formula  system  functional  remark  result
amorphous HfO₂ with 6.7 OH/nm²  reaction Hf(NEtMe)4 → HfC12H32N4(H)* (in which the surface's O-H bond parts, with what it took from the surface in brackets; Hf(NEtMe)4 = tetrakis(ethylmethylamido)hafnium) at a full inhibitor layer of ethanol (bound by EtOH + OH* → C2H5O* + H2O; 5.9 per nm²), less one molecule per cell,, in-plane cell area 1.19 nm², pressure of the gas 10 Pa  transition-state theory on r2SCAN+rVV10  not checked against measurements; a product has no bond to the surface, and might desorb; an unconfirmed saddle; crowded by its periodic images; one patch of a glass that a learned potential made; the product can fall back, so it assumes a further step that takes 1 s; with estimated vibrations  log10 of the net rate per site in s⁻¹, ignoring competing reactions (150 °C) -15.3; log10 of the net rate per site in s⁻¹, ignoring competing reactions (250 °C) -15.9; log10 of the net rate per site in s⁻¹, ignoring competing reactions (350 °C) -16.3
amorphous Al₂O₃ with 7.2 OH/nm²  reaction O-H* + MoO2Cl2 → O-MoO2Cl* + HCl at a full inhibitor layer of pinacolborane (bound by HBpin + H* → BC6H12O2* + H2; 2.7 per nm²), less one molecule per cell,, in-plane cell area 1.11 nm², pressure of the gas 10 Pa  transition-state theory on r2SCAN+rVV10  not checked against measurements; one patch of a glass that a learned potential made; the slab has a lower form; with estimated vibrations  Arrhenius activation energy of the reaction from the adsorbed state (400 °C) 0.91 eV; log10 of the prefactor of the reaction from the adsorbed state in s⁻¹ (400 °C) 13.2; log10 of the rate constant of the reaction from the adsorbed state in s⁻¹ (400 °C) 6.4; log10 of the reaction probability per collision (400 °C) -1.1
clean Cu(111)  dimethylbis(methylcyclopentadienyl)hafnium adsorbed on a full inhibitor layer of butanethiol (bound by BuSH → C4H9S* + ½ H2; 6.1 per nm²), in-plane cell area 1.48 nm², pressure of the gas 10 Pa  transition-state theory on optB88-vdW//r2SCAN+rVV10  not checked against measurements; with estimated vibrations  log10 of the equilibrium fractional coverage by the intact molecule, ignoring reactions (250 °C) -8.8
amorphous SiO₂ with 4.1 OH/nm²  reaction AlHMe2 → AlC2H6* + H* (AlHMe2 = hydridodimethylaluminium) at a full inhibitor layer of (dimethylamino)trimethylsilane (bound by SiMe3(NMe2) + H* → SiC3H9* + C2H7N; 2.8 per nm²), less one molecule per cell,, surface cell area 1.45 nm²  r2SCAN+rVV10  not checked against measurements; one patch of a glass that a learned potential made; the slab has a lower form  transition-state energy (relative to the separated reactants) -0.20 eV; activation barrier (from the adsorbed state) 0.78 eV; shift of the transition-state energy by the inhibitor (inhibited less uninhibited surface, each at its best site) -0.02 eV; reaction energy (from the separated reactants to the adsorbed products) -1.38 eV
clean W(110)  reaction [C5H4N]* + HfI4 → I* + [C5H4N]HfI3* at a full inhibitor layer of pyridine (bound by pyridine → C5H4N* + ½ H2; 4.7 per nm²), less one molecule per cell,, in-plane cell area 1.48 nm², pressure of the gas 10 Pa  transition-state theory on r2SCAN+rVV10  not checked against measurements; from a constrained structure, not a true saddle; the top may be a constrained point on the way into the layer; with estimated vibrations  log10 of the net rate per site in s⁻¹, ignoring competing reactions (150 °C) 1.3; log10 of the net rate per site in s⁻¹, ignoring competing reactions (250 °C) 0.7; log10 of the net rate per site in s⁻¹, ignoring competing reactions (350 °C) 0.1
clean (100)-oriented TiN surface  reaction Mo(MeCp)(CO)2(NO) → O* + C8H7MoNO2* (Mo(MeCp)(CO)2(NO) = dicarbonyl(methylcyclopentadienyl)(nitrosyl)molybdenum) at a full inhibitor layer of aniline (bound by aniline → C6H6N* + ½ H2; 4.5 per nm²), less one molecule per cell,, in-plane cell area 1.78 nm², pressure of the gas 10 Pa  transition-state theory on optB88-vdW//r2SCAN+rVV10  not checked against measurements; from a constrained structure, not a true saddle; the top may be a constrained point on the way into the layer; with estimated vibrations  log10 of the reaction probability per collision (250 °C) -3.6
bare Ru(10-10)  reaction C5H14NSi* → CH2* + C4H12NSi* at a full inhibitor layer of (dimethylamino)trimethylsilane (bound by SiMe3(NMe2) → SiC5H14N* + ½ H2; 2.2 per nm²), 0.92 nm² cell  transition-state theory on rev-vdW-DF2//r2SCAN+rVV10  r2SCAN+rVV10 missed its lab check on layers' densities and losses; faster ways of decomposing weren't searched; its electronic state is in doubt; r2SCAN+rVV10's magnetism here may be an artefact; the product can fall back, so it assumes a further step that takes 1 s; the products may lie far above their lowest places; with estimated vibrations  log10 of the net rate per site in s⁻¹, ignoring competing reactions (150 °C) 3.1; log10 of the net rate per site in s⁻¹, ignoring competing reactions (250 °C) 2.3; log10 of the net rate per site in s⁻¹, ignoring competing reactions (350 °C) 1.8; log10 of the net rate per site in s⁻¹, ignoring competing reactions (450 °C) 1.4
amorphous Si3N4 with 4.3 NH2 and 4.3 NH per nm²  reaction N-H* + Ru(EtCp)2 → N-Ru(EtCp)* + EtCpH (Ru(EtCp)2 = bis(ethylcyclopentadienyl)ruthenium) at a full inhibitor layer of 1,2-ethanedithiol (bound by ethanedithiol + NH2* → C2H5S2* + NH3; 3.4 per nm²), 1.16 nm² cell  r2SCAN+rVV10  not checked against measurements; an unconfirmed saddle; its edge-sharing tetrahedra may be unusually reactive; one patch of a glass that a learned potential made; the reference layer relaxed to a lower form; the slab has a lower form  transition-state energy (relative to the separated reactants) 2.71 eV; shift of the transition-state energy by the inhibitor (inhibited less uninhibited surface, each at its best site) 1.10 eV